First-principles data

Q: What does RPBE give for the interface between two C11b MoSi₂(110) slabs with an interlayer of 2.8 Cl atoms per nm² (bottom layer named first, in-plane close-packed directions parallel) (remark: the same calculation in r2SCAN missed its lab check; an idealized interface; the parted faces rebuild)?
A: The lowest work of separation over all cuts is 2.05 J/m2.

Task: estimate the harmonic transition-state theory on RPBE//rev-vdW-DF2 result for the reaction Mo(N(CH3)2)4* → Mo(CH3NCH2)(N(CH3)2)3* + H* on Mo(110) precovered with 3.4 N(CH3)2 per nm² (in-plane cell area 1.75 nm²) (remark: the barrier may be too low, as DFT didn't follow the whole path; may be too fast, as any rise to the separated fragments isn't counted).
Answer: log10 of the unblocked reaction probability per gas-surface encounter at 300 °C (no blocking by the layer) -48.0

Task: estimate the DFT (PBEsol) result for wurtzite AlN with 8.33% Gd on the cation sublattice ((0001) layer biaxially strained by +2%, one quasi-random Al₄₄Gd₄N₄₈ structure, one polar domain) (remark: the same calculation in r2SCAN+rVV10 missed its lab check).
Answer: effective piezoelectric coefficient d33,f of a clamped film along the film normal 8.27 pm/V

Task: estimate the hybrid DFT (HSE06) result for ruthenium at an interstitial site in bromellite (BeO) (remark: a lower state may be missing; less sure for a partly filled d or f shell; a charge may not be stable; the carriers may be the host's own; the host's gap may be too narrow; this method missed its lab check).
Answer: transition level (4+/3+) above Ev 0.27 eV and transition level (4+/3+) below Ec 9.30 eV

Q: What does binary-encounter-Bethe (BEB) theory on Hartree-Fock orbitals with an ωB97M-V threshold give for gaseous IrS (name: iridium monosulfide) (remark: not checked against measurements; Hartree-Fock's electronic state may differ from DFT's)?
A: The total ionisation cross section σ_ion for 10 eV electrons is 0.152 Å², the total ionisation cross section σ_ion for 12 eV electrons is 1.09 Å², the total ionisation cross section σ_ion for 15 eV electrons is 2.62 Å², the total ionisation cross section σ_ion for 20 eV electrons is 4.96 Å², the total ionisation cross section σ_ion for 30 eV electrons is 7.69 Å² and the total ionisation cross section σ_ion for 50 eV electrons is 9.53 Å².

Task: estimate the scalar-relativistic r2SCAN result for an isolated pair of neutral Ga and Ba atoms (lowest electronic state found, spin-unrestricted).
Answer: ⟨S^2⟩ at 1.3 Å separation 0.76, ⟨S^2⟩ at 1.4 Å separation 0.76, ⟨S^2⟩ at 1.5 Å separation 0.76, ⟨S^2⟩ at 1.6 Å separation 0.76, ⟨S^2⟩ at 1.8 Å separation 0.76 and ⟨S^2⟩ at 2 Å separation 0.76

Task: estimate the r2SCAN+rVV10 result for a restructured surface of fluorine-containing amorphous HfO₂ following uptake of 5.0 HF per nm² (surface area of 1.20 nm² per cell) (remark: a rebuilt layer, which a real surface needn't reach; from a provisional projection; one patch of a glass that a learned potential made).
Answer: mean fluorine–hafnium ICOHP for added fluorine that is 2-fold coordinated by hafnium and sits over 0.6 Å below at least one of those atoms -3.38 eV and mean ICOBI bond order of F–Hf bonds for an added F atom bound to 2 Hf with at least one of them over 0.6 Å higher than itself 0.34

Task: estimate the ωB97M-V/SMD//B3LYP-D4 result for the aqueous cleavage of the Si-N bond of Si(OH)3-NHCH3 (a cluster model of SiCN) by HF2⁻ (3 further explicit waters, etchant at 1 mol/L, associative path) (remark: this method missed its lab check; ωB97M-V's Si-N barriers are far below those from measured etch rates).
Answer: overall free-energy barrier ΔG‡ (25 °C, largest climb from the reactants or any earlier minimum) 22.0 kJ mol⁻¹, log10 k (Eyring, per bond, k in s⁻¹, 25 °C, 1 M etchant) 8.9 and per-bond log_10(k_TST/L mol⁻¹ s⁻¹) at 25 °C in the dilute limit 9.0

Q: What does optB88-vdW//r2SCAN+rVV10 give for the reaction [C4H12NSi]* + Ru(chd)(CO)3 → [C4H12NSi]Ru(chd)(CO)2* + CO (Ru(chd)(CO)3 = tricarbonyl(1,3-cyclohexadiene)ruthenium) at a full inhibitor layer of bis(dimethylamino)dimethylsilane (bound by SiMe2(NMe2)2 + H* → SiC4H12N* + C2H7N; 2.1 per nm²) on amorphous SiO2 with 4.1 OH per nm² (1.45 nm² cell) (remark: not checked against measurements; one patch of a glass that a learned potential made; the separated products may be too high; the slab has a lower form)?
A: The reaction energy from the separated reactants to the separated products is 0.58 eV.

Task: estimate the optB88-vdW//rev-vdW-DF2 result for Rh(acac)3/Rh(211) (acac: acetylacetonate) (remark: the same calculation in rev-vdW-DF2 missed its lab check on binding energies).
Answer: adsorption Gibbs free energy ΔG_ads(T, p) at T = 200 °C and p = 10 Pa, harmonic approximation -1.35 eV, adsorption Gibbs free energy ΔG_ads(T, p) at T = 300 °C and p = 10 Pa, harmonic approximation -1.00 eV and adsorption Gibbs free energy ΔG_ads(T, p) at T = 400 °C and p = 10 Pa, harmonic approximation -0.65 eV

Task: estimate the r2SCAN+rVV10 result for the antipolar Pbca phase of ZrO₂ with Al substituted on 6.25% of the cation sites and 1.56% of the O sites vacant for charge compensation (Zr₃₀Al₂O₆₃ SQS supercell, one configuration, matched to the polar phase's (001) plane at -3% biaxial strain, own lowest-energy orientation).
Answer: volume/cation 32.91 Å³ and σ∥ (mean in-plane stress, tensile positive) -3.5 GPa

Q: What does ωB97M-V/C-PCM//B3LYP-D4 give for the aqueous cleavage of the Si-N bond of Si(NH2)(OH)2-NH2 (a cluster model of silicon nitride) by water (helped by H3PO4) (3 further explicit waters, etchant at 1 mol/L, associative path) (remark: this method missed its lab check; ωB97M-V's Si-N barriers are far below those from measured etch rates)?
A: The overall free-energy barrier ΔG‡ (25 °C, largest climb from the reactants or any earlier minimum) is 20.6 kJ mol⁻¹ and the log10 k (Eyring, per bond, k in s⁻¹, 25 °C, 1 M etchant) is 9.2.

Task: estimate the r2SCAN+rVV10 result for a full inhibitor layer of chlorotrimethylsilane (bound by SiMe3Cl → SiC3H8Cl* + ½ H2) on bare ruthenium(0001) (1.9 molecules per nm² in a 1.57 nm² surface cell) (remark: a denser layer of further products may form; a molecule has in effect broken; another form might fill its gaps).
Answer: average Si-Ru bond length to the surface 2.34 Å, average C-Ru bond length to the surface 2.15 Å, average Cl-Ru bond length to the surface 2.52 Å, mean Bader charge of the largest adsorbed fragment of a molecule -0.40 e and Δμz of the cell relative to the uninhibited surface, with z along the outward normal and positive meaning positive end outward 1.10 e Å

Q: What does HSE06 on r2SCAN geometries give for an In atom (bonded to 5 O; 3.83 Å from the defect) at interstitial H (charge -1; as H on metal; nearest metals In at 1.8 Å, In at 2.2 Å, Ga at 2.6 Å, In at 2.8 Å and In at 3.4 Å) in amorphous In-Ga-Zn oxide (In:Ga:Zn = 3:1:1) (remark: such values missed their lab check, which had only other elements; a learned potential made the glass; usually not the lowest form at this charge; includes a lasting rearrangement of the glass)?
A: The ¹¹⁵In quadrupole coupling C_Q (eQV_zz/h) is 202 MHz.

Task: estimate the r2SCAN+rVV10 result for TiCp(NMe2)3 adsorbed on bare C54-TiSi2(001) (coverage 0.64 per nm², intact) (remark: the thin slab distorts; the surface is metastable, as it has a lower form).
Answer: shortest adsorbate–surface C–Ti distance 2.76 Å, shortest adsorbate–surface H–Ti distance 2.19 Å, largest-magnitude change in Ti-C bond length on adsorption (signed) 0.026 Å, largest-magnitude change in C-H bond length on adsorption (signed) 0.021 Å and largest-magnitude change in C-N bond length on adsorption (signed) -0.014 Å

Q: What does DFT (LDA) give for Ca-Hf co-doped wurtzite Al₀.₇₅Sc₀.₂₅N with 4.17% Ca and 4.17% Hf on the cation sites (0 GPa, Al₃₂Sc₁₂Hf₂Ca₂N₄₈ quasirandom supercell, single configuration)?
A: The clamped static relative permittivity perpendicular to the c axis is 9.85 and the static dielectric tensor component ε33 at fixed strain is 13.59.